| crystal | symmetry | functional | average DOS within approximately ±0.2 eV of the Fermi level [states/eV per atom] | spin polarization near E_F [%] | largest local magnetic moment (spin contribution) [μB] |
|---|---|---|---|---|---|
| ZrTiFe7 | Cm, no. 8 | DFT-PBEsol | 1.034 | 3.55 | 2.050 |